cubic WGe (P2<sub>1</sub>3), (001)-oriented surface, t<sub>film</sub> = 12.5 Å by DFT-PBEsol → work function 4.45 eV